formula; space group; functional; result
Ca₃Pt₂Zn₄; C2/m, no. 12; DFT (r2SCAN); "elastic tensor component C11 74.9 GPa; elastic tensor component C12 48.6 GPa; elastic tensor component C13 28.1 GPa; elastic tensor component C22 95.4 GPa; elastic tensor component C23 59.7 GPa; elastic tensor component C33 65.7 GPa"
Cs4Mn3Cl10; I4/mmm; r2SCAN+U+rVV10; "elastic tensor component C11 55.4 GPa; elastic tensor component C12 18.0 GPa; elastic tensor component C13 17.7 GPa; elastic tensor component C33 53.6 GPa; elastic tensor component C44 5.8 GPa; elastic tensor component C66 19.2 GPa"
Ti₃VCo₄; P4/mmm, no. 123; DFT (r2SCAN); "elastic tensor component C11 288 GPa; elastic tensor component C12 110 GPa; elastic tensor component C13 117 GPa; elastic tensor component C33 286 GPa; elastic tensor component C44 94.6 GPa; elastic tensor component C66 96.0 GPa"
Ta₈Ni; I4/mmm, no. 139; DFT (r2SCAN); "elastic tensor component C11 299 GPa; elastic tensor component C12 156 GPa; elastic tensor component C13 161 GPa; elastic tensor component C33 284 GPa; elastic tensor component C44 74.1 GPa; elastic tensor component C66 80.0 GPa"
Nd2Zr2O7; Fd-3m; DFT (r2SCAN); "elastic tensor component C11 299 GPa; elastic tensor component C12 114 GPa; elastic tensor component C44 95.6 GPa"
CaPd6Ga4; P-6m2; DFT (r2SCAN); "elastic tensor component C11 194 GPa; elastic tensor component C12 105 GPa; elastic tensor component C13 109 GPa; elastic tensor component C33 180 GPa; elastic tensor component C44 59.7 GPa"
CuSi₂P₃; Cc, no. 9; DFT (r2SCAN); "elastic tensor component C11 210 GPa; elastic tensor component C12 60.6 GPa; elastic tensor component C13 49.0 GPa; elastic tensor component C22 208 GPa; elastic tensor component C23 48.7 GPa; elastic tensor component C33 214 GPa"
Cu₃Ag; P4/mmm, no. 123; DFT (r2SCAN); "elastic tensor component C11 202 GPa; elastic tensor component C12 96.1 GPa; elastic tensor component C13 131 GPa; elastic tensor component C33 156 GPa; elastic tensor component C44 74.1 GPa; elastic tensor component C66 44.9 GPa"